DFT results

[vdW-DF-C09] AsO2 [Pmna], at 4.5 GPa: near-Fermi-level density of states (DOS, window half-width ≈ 0.4 eV) = 0.041 states/eV per atom
[optB86b-vdW] Si2CAs4 [Aea2]: near-Fermi-level density of states (DOS, window half-width ≈ 0.4 eV) = 0.156 states/eV per atom